Calculated properties

Within diffusion Monte Carlo, zinc-blende AlP in F-43m (on the r2SCAN structure) is found to have an energy required to separate the solid into free neutral atoms of 4.19 eV atom⁻¹. In the lab, AlP (F-43m) shows a cohesive energy of 4.26 eV per atom (bulk 3D crystal).

palladosilicide (Pd2Si) was studied in r2SCAN+rVV10, where its energy required to separate the solid into free neutral atoms equals 5.26 eV atom⁻¹.